We ran r2SCAN+rVV10 on the reaction Y-O + NH3 → Y-NH2 + H-O of one molecule with one Y-O bond in amorphous-phase Y2Si2O7 (encounter complex at a typical 2.37 Å bond, attacked Y 7-fold coordinated by O, leaving O bound to 1 Si and 2 Y at 87° and 129° to the bond) (remark: a learned potential made the glass; other bonds change too) and found that its Bader charge of the attacked Y is 2.26 e, its Bader charge of the leaving O is -1.55 e, its Bader charge of the molecule's N is -1.56 e and its Bader charge of the transferred H is 0.48 e. When the reaction Y-O + NH3 → Y-NH2 + H-O of one molecule with one Y-O bond in amorphous-phase Y2O3 (at one 2.33 Å bond picked for a low product, with the attacked Y bonded to 7 O, and the leaving O to 4 Y at angles of 103°, 132° and 139° to the bond, at the transition state) is calculated with r2SCAN+rVV10 (remark: a learned potential made the glass; other bonds change too), the Bader charge of the attacked Y is 2.21 e, the Bader charge of the leaving O is -1.41 e, the Bader charge of the molecule's N is -1.52 e and the Bader charge of the transferred H is 0.54 e.